According to r²SCAN, the La–S complex (LaHf–SO) in baddeleyite-type hafnium dioxide (q = +1, 3-fold coordinated O site, host O–Hf bond lengths 2.04–2.14 Å) (remark: such values missed their lab check) has an initial-state O 1s binding-energy shift from the perfect crystal (one atom 2.4 Å from the defect's centre, the lower in value of 2 sorts there) of 0.05 eV, an initial-state O 1s binding-energy shift from the perfect crystal (one atom 2.4 Å from the defect's centre, the higher in value of 2 sorts there) of 0.13 eV, an initial-state O 1s binding-energy shift from the perfect crystal (one atom 2.6 Å from the defect's centre) of 0.09 eV, an initial-state O 1s binding-energy shift from the perfect crystal (one atom 2.8 Å from the defect's centre) of 0.28 eV, an initial-state O 1s binding-energy shift from the perfect crystal (one atom 2.9 Å from the defect's centre, the lower in value of 2 sorts there) of -0.16 eV and an initial-state O 1s binding-energy shift from the perfect crystal (one atom 2.9 Å from the defect's centre, the higher in value of 2 sorts there) of 2.62 eV.